First-principles data

the transition state in the aqueous cleavage of the Hf-N bond of Hf(OH)3-NH2 (a cluster model of the oxidised surface of a nitride of Hf) by water (3 further explicit waters, in pure water, hydrolysis; at this point: Hf-N breaks) was studied in ωB97M-V/SMD//B3LYP-D4, where its Wiberg bond index of the Hf–N bond to the leaving group equals 0.13.